| Crystal | System | Functional | Remark | Polarization switching barrier [meV per formula unit] | P_sp (half the switching charge along c) [μC cm⁻²] |
|---|---|---|---|---|---|
| polar o-phase of ZrO2 (Pca2₁) | (001) orientation, -3% biaxial strain, uniform P reversal, +P → tetragonal → -P | r2SCAN | not checked against measurements | 48.1 | 62.9 |